Computed values

According to LAK on r2SCAN geometries, an O atom (bonded to 2 In and 1 Ga; to 3 In and 1 Ga without the defect; 3.02 Å from the defect) at an O vacancy holding one H (charge -1; as H on metal; the missing O was bonded to 2 In and 1 Ga; nearest metals In at 1.6 Å, Ga at 1.8 Å, In at 2.2 Å, In at 3.5 Å and In at 3.5 Å) in non-crystalline In-Ga oxide of metal composition In:Ga = 2:1 (remark: such values missed their lab check; a learned potential made the glass; it may ionize in a larger cell; metals trap two of the electrons, and in HSE06 such forms are almost never as stable as charge +1) has a NQCC C_Q for ¹⁷O of 3.26 MHz.

At the PBEsol + Landauer transport level, the Σ59 (7-13)[11-2] symmetric tilt grain boundary in bcc W (remark: the same calculation in r2SCAN missed its lab check) shows an ASR (area-specific resistance) of 1.21 fΩ m², a mean electron reflection probability of 53.2 % and a Landauer G/A of 0.4405 ×10¹⁵ S/m².